Calculated properties

HZO (Pmmn); DFT-PBEsol (remark: without LO-TO splitting); ω_max(Γ) 663 1/cm